Calculated properties

- clean Ag(111) single-crystal surface, ordered monolayer of the carboxylic acid C12H24O3 (R-COOH → RCOO* + ½ H2, R = 11-hydroxyundecyl), coverage 3.97 molecules nm⁻², 2 per surface cell: optB88-vdW on rev-vdW-DF2 geometries (remark: not checked against measurements) reaction energy per molecule relative to the uncoated surface and gas-phase molecules (negative = favorable) -1.71 eV
- (101̄0) surface of GaN, capped with one OH per top-layer Ga and one H per top-layer N, after uptake of 2.0 HCl per nm², removal of one surface atom as NH3(g), 0.99 nm² slab cell: rev-vdW-DF2//r2SCAN+rVV10 (remark: not checked against measurements; an upper bound) minimum removal energy over the sites sampled, any ligands coming from the surface 0.36 eV
- Ti₂CN in I4₁/amd, manganese dopant on a titanium site (MnTi), atomically ordered alloy: optB86b-vdW on r2SCAN geometries local magnetic moment on Mn 1.97 μ_B
- amorphous oxide of In and Ga in the atomic ratio 2:1, O atom (bonded to 3 In and 1 Ga at 2.01 to 2.26 Å), defect-free, melt-quenched sample 8: HSE06 on r2SCAN geometries (remark: such values missed their lab check; a learned potential made the glass) ¹⁷O quadrupolar coupling constant C_Q -2.57 MHz
- B3-type Al₀.₇₅Sc₀.₂₅N with cation-site occupancies of 8.33% Ca and 8.33% Zr, stress-free, Al₂₈Sc₁₂Zr₄Ca₄N₄₈ SQS supercell, one configuration: r2SCAN+rVV10 volume/cation 24.51 Å3
- fluorinated bixbyite Y2O3(111), with 3.1 bridging F per nm², recoil ejection of O from the surface, kick along the outward normal to the O atom, which has 3 O-Y bonds to the surface and lies 0.55 Å below the highest atom, 1.94 nm² cell at 0 K: r²SCAN (remark: not checked against measurements) E_removal (neutral O to infinite separation, unrelaxed) 9.63 eV
- hydroxylated monoclinic HfO2(-111), with 2.3 terminal OH and 2.3 bridging OH per nm², band of the bend of OH bonded to Hf (one mode per cell) at the reacting site before the step O-H* + AlMe3 → O-AlMe2* + CH4, 1.3 nm² cell: rev-vdW-DF2 (remark: not checked against measurements) IR intensity per cell with the field normal to the surface 23 km/mol
- CH₃O adsorbed on Ir(111) precovered with 1.9 hfac per nm², 1.61 nm² cell, hfac: hexafluoroacetylacetonate: rev-vdW-DF2 (remark: this method missed its lab check on clean surfaces; the clean surface's cell may differ in width) adsorption energy difference from the bare surface (positive if weaker) -0.06 eV
- hydroxylated bixbyite In₂O₃(111) surface with 3.4 bridging OH groups per nm², C atom (in C9H21O3Ti; bonded to 3 H and C; one of 6 alike) of the adsorbed product of the step O-H* + Ti(OiPr)4 → O-Ti(OiPr)3* + iPrOH, 0.56 nm⁻² coverage: r2SCAN ΔSCF on r2SCAN+rVV10 geometries (remark: its lab check passed, but had no case like this; the product may have lower forms) C 1s BE (vs. E_vac of the adsorbate-free surface, one-point calibration to experiment) 289.39 eV
- amorphous oxide of In and Zn in the atomic ratio 1:2, O atom (neighbours In at 2.04 Å (which has 5 O), In at 2.10 Å (6 O), In at 2.20 Å (5 O), Zn at 2.40 Å (5 O)), pristine, quenched model 4, 1 eV broadening, energies calibrated against the measured ZnO peak: LAK with a full core hole on r2SCAN geometries (remark: such values missed their lab check; a learned potential made the glass) position of the 5th of 5 absorption peaks at the O K edge 545.1 eV
- hydroxylated α-Al₂O₃(0001) surface (15.3 bridging OH/nm²), etch step *Al + *OH + HF(g) + HF(g) → *Al-F + HF(g) + H2O(g) (HF turning OH into H2O, with a second HF as the proton's relay), 1.37 nm² slab cell: r2SCAN+rVV10 (remark: a surface atom is also pulled from its site) ΔE_ZPE for the reaction, from isolated reactants to isolated products -0.02 eV
- amorphous oxide of In and Ga in the atomic ratio 1:5, O atom (bonded to 3 Ga; 3.51 Å from the defect) at an O vacancy (charge +2; the missing O was bonded to 3 Ga; nearest metals Ga at 1.7 Å, Ga at 2.1 Å, Ga at 2.2 Å, Ga at 2.5 Å and Ga at 3.3 Å): r²SCAN (remark: such values missed their lab check; a learned potential made the glass) ¹⁷O quadrupolar coupling constant C_Q 4.81 MHz, quadrupolar asymmetry parameter ηQ 0.81
- ZrC in Fm3̄m, tungsten interstitial defect (Wᵢ): PBEsol on r2SCAN geometries (remark: not checked against measurements) solution energy of W relative to bulk W 8.96 eV
- Si₃H₈* → SiH₃SiH₂SiH₂* + H* on the Ni-terminated δ-Ni₂Si(100) surface (b < a < c setting) with 5.7 Cl/nm² preadsorbed, slab cell with a surface area of 1.05 nm²: harmonic transition-state theory on r2SCAN+rVV10//rev-vdW-DF2 (remark: the same calculation in rev-vdW-DF2 missed its lab check on clean surfaces' barriers) log10 of the unblocked reaction probability per gas-surface encounter at 300 °C (no blocking by the layer) 0.0
- TaN in Fm3̄m, randomly distributed substitutional Cl on N sites, N-site fraction 24%, overall site fraction 12.0/100: GGA-PBEsol (remark: the perfect host distorts too; part may come from the host's own distortion; the lattice partly rebuilt itself on relaxing; a cell changed shape, which a film might not allow; not fully relaxed) RMS atomic displacement from lattice sites 0.83 Å, largest principal strain against the perfect crystal at equal volume, in any cell, uncertain by up to 2 points 15.7 %
- the intermediate in the aqueous oxidation of the Si-P bond of SiH2(OH)-PH2 (a cluster model of phosphorus-doped silicon) by H2O2 with HCl, 3 further explicit waters, etchant at 1 mol/L, its parts already together, multistep oxidation; at this point: adduct: B3LYP-D4/C-PCM Si-P bond distance (bond to the leaving group) 2.268 Å